With r2SCAN+rVV10, we obtain for Pb4As2S6ICl (Pmn21) a computed band-gap energy of 2.1 eV.